First-principles data

Al (Fm-3m), randomly placed interstitial O atoms, 5.8 per 100 lattice sites by r2SCAN on PBEsol geometries -> rough share of the projected density of states at the Fermi level (on Al) 95 %, rough share of the projected density of states at the Fermi level (on O) 5 %